Within r2SCAN, MnFeAl2 [Pmm2] is found to have an electrons per atom (filled shells, Mn 3d) of 5.8, a band centre from the Fermi level (filled shells, Mn 3d) of -2.50 eV, an electrons per atom (filled shells, Fe 3d) of 6.8, a band centre from the Fermi level (filled shells, Fe 3d) of -2.62 eV, an electrons per atom (filled shells, Al 3p) of 2.5 and a band centre from the Fermi level (filled shells, Al 3p) of -4.04 eV.
Within r2SCAN, La2Pt2Ag [P4/mbm] is found to have an electrons per atom (filled shells, Ag 4d) of 9.8 and a band centre from the Fermi level (filled shells, Ag 4d) of -4.72 eV.